Simulation summary

With r2SCAN+U, we obtain for FrFeSn2O6 [P2/c] (remark: the magnetic order is undecided) a maximum local magnetic moment of 4.01 μB, a saturation magnetization of 0.31 T and a min(E_non-FM) − E_FM of -0.2 meV per magnetic atom.
With r²SCAN, we obtain for MgOsSi [P4/nmm, no. 129] (no spin) a ΔH_f of -0.32 eV per atom.
With PBEsol+U+V, we obtain for NiMn₂O₄ (nickel manganite) [Imma, no. 74] (element: Mn) a mean U_LR of 7.61 eV, an average metal–ligand intersite Hubbard V from linear response of 1.11 eV and a d character of the VBM (PBEsol+U+V) of 18 %.
With r2SCAN+rVV10, we obtain for AlBSe₃ [Cc, no. 9] a volume of 20.1 A^3/atom.
With r²SCAN, we obtain for Mn₃Cu₃SbAs₂ [P6̄2m, no. 189] a density of 7.14 g cm⁻³, an E_coh per atom of 3.44 eV per atom and a density of states at the Fermi level of 0.107 per eV per atom.
Calculations on SbBO₃ [P2₁/c, no. 14] with HSE yield a calculated band gap E_g of 4.72 eV.
Calculations on monoclinic ferric niobate [P2/c, no. 13] (element: Li) with r2SCAN+U yield a calculated band gap after filling with lithium of 2.21 eV.
With r2SCAN+U+rVV10, we obtain for CuFeCl4 [P-42c] a volume of 23.5 A^3/atom.